L10 CoNi(110) slab, 10.3 Å film
functional: TM
work function: 4.81 eV

SrRuIrGa2(100) slab in I-4m2, 10.6 Å film
functional: r2SCAN meta-GGA
work function: 3.93 eV

NbFe4B2, (100)-oriented film, about 8 Å thick (on the ordered crystal's own axes), with Ru for the outermost Fe
functional: r2SCAN meta-GGA
remark: doubtful: the cells may be in different spin or electronic states, so their differences needn't come from the stated change
work function: 4.81 eV

Fe2Al in I41/amd, (110) surface, 5.0 Å film
functional: HISS
work function: 3.96 eV

BaCuSn(100) slab in P4/nmm, 4.7 Å film
functional: DFT-LDA
work function: 2.41 eV

Nb10Ge7(10-10) slab in P-31m, 13.4 Å film
functional: DFT (PBEsol)
work function: 4.64 eV

lacunar spinel V4GeSe8(001) slab, 5.0 Å film
functional: BLYP
work function: 4.52 eV

Sc2ZrGa2(101) slab in P4/mbm, 12.3 Å film
functional: HISS
work function: 3.45 eV